With r2SCAN+rVV10, we obtain for TMI on a clean Re(0001) surface (coverage 0.95 per nm², reacted: split into InCH3 (on Re) and 2 × CH3 (on Re), 2 In-C bonds opened) a net atomic (Bader) charge on the original adsorbate atoms of -0.59 e and a Φ(with adsorbate) − Φ(without adsorbate) of -1.11 eV.
With DFT (r2SCAN), we obtain for a threefold-coordinated Ga atom with one dangling bond and three N neighbours, near the interface between HfO2 and GaN(0001) (0.7 Å into the GaN from interface 1, the Ga face, (0001), of GaN against HfO2, total charge 0, reaction: Ga-H + H2O → Ga-OH + H2) (remark: one path at one site in one model; not checked against measurements) an EIS − [E(neutral passivated site) + E(H2O, gas)] of -0.24 eV, a transition-state energy ETS referenced to the isolated neutral passivated dangling bond and H2O(g) of 1.04 eV and an energy of the reaction end point, taking the isolated charge-neutral passivated site plus H2O(g) as zero of -0.24 eV.
With LAK on r2SCAN geometries, we obtain for an In atom (bonded to 4 O and 1 H; to 5 O without the defect; 2.20 Å from the defect) at an O vacancy holding one H (charge +1; as H on metal; the missing O was bonded to 3 In; nearest metals In at 2.1 Å, In at 2.3 Å, In at 2.4 Å, Zn at 3.1 Å and In at 3.8 Å) in amorphous In-Zn mixed oxide with a molar In-to-Zn ratio of 5:1 (remark: such values missed their lab check, which had only other elements; a learned potential made the glass; the sign means little, as η is near 1) a C_Q(¹¹⁵In) of 261 MHz.
With harmonic transition-state theory on optB88-vdW//rev-vdW-DF2, we obtain for the dissociation of adsorbed HCOO into adsorbed CO2 and H on Rh(100) (remark: the same calculation in rev-vdW-DF2 missed its lab check on barriers) a log10 of the forward rate constant in s⁻¹ at 200 °C of 6.3, a log10 of the forward rate constant in s⁻¹ at 300 °C of 7.3, a log10 of the forward rate constant in s⁻¹ at 400 °C of 8.1 and a 300 °C reverse rate constant per site at unit coverages, log10(k/s⁻¹) of 7.4.
Calculations on perovskite SrTiO3 with 2 Ba for Sr and 2 Zr for Ti in 8 formula units (one quasi-random cell, stress-free) with r2SCAN+rVV10 (remark: not checked against measurements) yield an E_form from 0.75 perovskite-type SrTiO3 and 0.25 perovskite-type BaZrO3 of 129.9 meV per formula unit.
With transition-state theory on PBE0-D3(BJ) on r2SCAN+rVV10 geometries, we obtain for one H2O molecule in amorphous SnO2 network (remark: not checked against measurements; a learned potential made the glass; for the intact gas, which may also react with the glass; may be too low, as a cell with no path isn't counted; uncertain by an order of magnitude or more; a real film may be far more permeable; in some cells the barrier is only a lower bound for its path) a log10 molar permeability in mol/(m s Pa), 200 °C, dilute gas, median of one model cell of -46.1 and a log10 molar permeability in mol/(m s Pa), 400 °C, dilute gas, median of one model cell of -37.2.
Calculations on the etch step (*N)(*O)2Si(NH2) + HF(g) → (*N)(*O)SiF(NH2) + *OH (HF breaking the Si-O back bond) on amorphous Si2N2O with 1.7 × 10¹⁴ NH2/cm², 3.4 × 10¹⁴ OH/cm² and 3.4 × 10¹⁴ NH/cm² (attack on the 1.63 Å bond of the Si with pre-reaction bonds to O (1.63, 1.64 Å) and N (1.71, 1.72 Å), in a cell of 1.18 nm²) with HSE06-D3(BJ)//r2SCAN+rVV10 (remark: not checked against measurements; one patch of a glass that a learned potential made; one site of one small amorphous model; the surface is metastable, as it has a lower form) yield a pre-reaction adsorption energy (negative = favorable) of -0.92 eV and a product energy relative to the separated reactants at the best site found of -0.61 eV.
With DD-PBE0 on HSE06 geometries, we obtain for a complex of a F dopant on an O site and a N dopant on an O site in anatase (TiO2) (charge +1, spin 1/2, about Cs symmetry, nucleus: O with 3 Ti at 1.91 to 2.00 Å, 2.79 Å from the atom with the most spin, mean of 2 alike) (remark: this charge is never the stable one) an a_iso(¹⁷O) of -8.79 MHz, a ¹⁷O dipolar hyperfine coupling T (A∥ = a_iso + 2T) of -5.51 MHz, a CQ(¹⁷O) of -0.87 MHz and an integrated spin magnetization in the atom's Voronoi volume of 0.033 electrons.
With DFT (r2SCAN), we obtain for an O atom (bonded to 2 In and 1 Ga; 3.54 Å from the defect) at an O vacancy holding one H (charge -1; as H on metal; the missing O was bonded to 1 In, 1 Ga and 1 Zn; nearest metals Ga at 1.5 Å, In at 1.8 Å, Zn at 2.3 Å, In at 3.4 Å and Ga at 3.6 Å) in In-Ga-Zn oxide (amorphous, 1:4:1 metal atomic ratio) (remark: such values missed their lab check; a learned potential made the glass; metals trap two of the electrons, and in HSE06 such forms are almost never as stable as charge +1) a NQCC C_Q for ¹⁷O of 6.19 MHz and a quadrupolar asymmetry of 0.25.
With PBE0-D3(BJ) on r2SCAN+rVV10 geometries, we obtain for one HCl molecule in amorphous GeS2 network (at the bottleneck of one simulation cell, centered 2.37 Å from the nearest atom of the unperturbed glass, shortest guest–host contact H···S 2.01 Å) (remark: not checked against measurements; a learned potential made the glass; for the intact gas, which may also react with the glass) an activation energy for permeation, from the gas phase to the top of the easiest path through the glass of 0.15 eV and a migration energy Em (deepest site to the peak of the lowest-barrier path across the glass) of 0.55 eV.
With RPBE, we obtain for a Si self-interstitial in MoSi2 in I4/mmm (remark: the same calculation in r2SCAN missed its lab check on diffusion in compounds; a lower path may exist; may not be converged with the cell's size) an Ea of diffusion along [001], formation energy included, stoichiometric material at 300 °C of 7.29 eV.
With ωB97M-V//r2SCAN+rVV10, we obtain for the reaction N-H* + SiHCl3 → N-SiHCl2* + HCl (first ligand exchange) on beta-Si3N4 (0001) surface, 6.0 NH2/nm² + 6.0 NH/nm² (1.50 nm² supercell) (remark: not checked against measurements) an adsorption energy prior to reaction, negative for binding of -0.72 eV.